Calculated properties

r2SCAN+U shifted to the HSE06 gap predicts that F11Ni6O (Amm2) has a theoretical absorption threshold measured from the band-gap energy of 0.80 eV, a direct absorption onset at α = 10 μm⁻¹ of 3.75 eV, an α_dir(589 nm) of 0.00 per μm and a maximum theoretical PV efficiency for a 0.5-micrometer-thick absorber (direct absorption only) of 1.8 %.
r2SCAN shifted to the HSE06 gap predicts that Na2PaS6Sc2 (C2/m) has a theoretical absorption threshold measured from the band-gap energy of 0.05 eV, a direct absorption onset at α = 10 μm⁻¹ of 1.87 eV, an α_dir(589 nm) of 3.5 per μm and a maximum theoretical PV efficiency for a 0.5-micrometer-thick absorber (direct absorption only) of 26.0 %.